First-principles data

Crystal & Symmetry & Method & Remark & Formation energy [eV/atom] \\
\hline
BaPt2Ga2 & I4/mmm & vdW-DF-cx & - & -0.78 \\
tetragonal intermetallic Nb8Ir & I4/mmm & optB88-vdW & doubtful: it includes the strain energy of another functional's geometry & -0.18 \\
hexagonal Na2AgAuTe2 (sodium silver gold telluride) & P-6m2 & MACE-MPA-0 (machine-learned potential) & - & -0.55 \\
trigonal Hf3Se4Te2 & P3m1 & r2SCAN+rVV10 & doubtful: it includes the strain energy of another functional's geometry & -1.35 \\